{"compound": "zinc-blende indium monophosphide", "space_group": "F-43m", "system": "complex formed by a beryllium atom occupying an indium lattice site and a sulfur atom occupying a phosphorus lattice site, charge 0, C3v symmetry, local vibrational mode: the 2nd highest of 6", "method": "r2SCAN", "remark": "may lie within the host's longitudinal optical band", "harmonic wavenumber [cm-1]": 350, "harmonic wavenumber (64-site cell, one k-point) [cm-1]": 361}
{"compound": "alpha-cristobalite SiO2 (101) surface carrying 4.9 × 10¹⁴ single silanols/cm²", "system": "band of the Si-O stretch of OH bonded to Si (mixed with the motion of the slab's own bonds; one mode per cell) at the reacting site before the step O-MoCl4* + H2S → O-MoCl3(SH)* + HCl (earlier: MoCl5 binds at O-H and loses Cl as HCl), computational cell 1.6 nm² in area", "method": "PBEsol", "remark": "such values missed their lab check in r2SCAN+rVV10", "harmonic wavenumber [cm-1]": 890}
{"compound": "wurtzite AlN", "space_group": "P63mc", "system": "B on Al's site next to interstitial N, charge +1, Cs symmetry, local vibrational mode: the highest of 2, mainly a stretch of N-N", "method": "PBEsol at r²SCAN's lattice", "remark": "the ground state's spin is unsure", "harmonic wavenumber [cm-1]": 1454}
{"compound": "4H-carborundum", "system": "complex formed by a carbon antisite on the silicon site and a gallium atom occupying a silicon lattice site, 4H polytype, charge -1, Cs symmetry, local vibrational mode: the 4th highest of 4, mainly a stretch of C-C, in a phonon gap", "method": "r2SCAN", "remark": "its lab check passed, but had no case like this", "harmonic wavenumber [cm-1]": 668, "harmonic wavenumber (¹³C in place of ¹²C at the defect's C) [cm-1]": 666, "harmonic wavenumber (¹³C in place of ¹²C at a C 1.69 Å from the defect's C) [cm-1]": 656}
{"compound": "bare iridium (111) substrate", "system": "band of the bend of CH bonded to two C and Ir (the 3rd highest in wavenumber of 6 such; one mode per cell) at the reacting site after the step Pt(MeCp)Me3 → Pt(MeCp)Me2* + Me*, computational cell 1.0 nm² in area", "method": "rev-vdW-DF2", "remark": "such values missed their lab check in r2SCAN+rVV10; other bonds also changed, which the equation doesn't show; the product may have lower forms", "harmonic wavenumber [cm-1]": 1143}
{"compound": "bare ruthenium (0001) substrate", "system": "band of the bend of CH bonded to two C and Ru (mixed with the C-C stretch of CH bonded to two C and Ru; the highest in wavenumber of 6 such; 2 modes per cell) at the reacting site before the step C5H5* + H* → CpH (earlier: CpH dissociates at a bond to H), computational cell 1.0 nm² in area", "method": "rev-vdW-DF2", "remark": "such values missed their lab check in r2SCAN+rVV10", "harmonic wavenumber (intensity-weighted mean) [cm-1]": 1336}
{"compound": "amorphous InGaZnO4 with 6.9 OH per nm²", "system": "band of the Hf-O stretch of O bonded to Hf and two Zn (mixed with the symmetric Zn-O stretch of O bonded to Hf and two Zn; one mode per cell) at the reacting site before the step O-H* + O-HfCl3* → (O)2HfCl2* + HCl (earlier: HfCl4 binds at O-H and loses Cl as HCl), 1.2 nm² cell", "method": "r²SCAN+rVV10", "remark": "such values missed their lab check in r2SCAN+rVV10; one small patch, and a learned potential made the glass", "harmonic wavenumber [cm-1]": 722, "harmonic wavenumber with D in place of H [cm-1]": 724}
{"compound": "β-Si3N4(0001) with surface densities of 6.0 nm⁻² for NH2 and 6.0 nm⁻² for NH", "system": "band of the symmetric C-H stretch of CH3 bonded to N (3 modes per cell) at the reacting site before the step N-Hf(NH2)(NMe2)2* + NH3 → N-Hf(NH2)2(NMe2)* + HNMe2 (earlier: Hf(NMe2)4 binds at N-H and loses NMe2 as HNMe2, then NH3 replaces the grafted group's NMe2 with NH2, releasing HNMe2), computational cell 1.5 nm² in area", "method": "r²SCAN+rVV10", "remark": "such values missed their lab check in r2SCAN+rVV10", "harmonic wavenumber (intensity-weighted mean) [cm-1]": 2903, "anharmonic wavenumber (Morse estimate) [cm-1]": 2768, "harmonic wavenumber with D in place of H [cm-1]": 2088}
{"compound": "m-HfO2(-111) surface without adsorbates", "system": "band of the antisymmetric Mo-Cl stretch of Cl bonded to Hf and Mo (mixed with the skeletal bend at Mo bonded to four Cl and two O; one mode per cell) at the reacting site after the step MoCl5 → MoCl4* + Cl*, computational cell 1.3 nm² in area", "method": "PBEsol", "remark": "such values missed their lab check in r2SCAN+rVV10; the product may have lower forms; less sure, as it couples to atoms that were held", "harmonic wavenumber [cm-1]": 313}
{"compound": "beta-gallium sesquioxide", "space_group": "C2/m", "system": "complex formed by a silicon atom occupying a gallium lattice site and an oxygen interstitial, charge -1, at a 4-fold site of Ga, C1 symmetry, local vibrational mode: the 2nd highest of 3", "method": "PBEsol at r²SCAN's lattice", "remark": "its lab check passed, but had no case like this; the structure may be metastable in r2SCAN", "harmonic wavenumber [cm-1]": 841}
{"compound": "h-boron nitride", "system": "complex formed by a carbon atom occupying a boron lattice site and a nitrogen antisite on the boron site, at the measured lattice, charge -1, C1 symmetry, local vibrational mode: the only one, mainly a stretch of N-C", "method": "HSE06", "remark": "the structure may be metastable in r2SCAN; may lie within the host's longitudinal optical band", "harmonic wavenumber [cm-1]": 1638}
{"compound": "zinc-blende GaP", "space_group": "F-43m", "system": "Mg on Ga's site next to interstitial H, charge 0, Cs symmetry, local vibrational mode: the 2nd highest of 6, a bend or wag of H across its bond to P", "method": "r2SCAN", "remark": "the cell may be too small; less sure, as it changed much with one k-point", "harmonic wavenumber [cm-1]": 609, "harmonic wavenumber (D in place of the defect's H) [cm-1]": 474, "harmonic wavenumber (²⁶Mg in place of ²⁴Mg at the defect's Mg) [cm-1]": 608}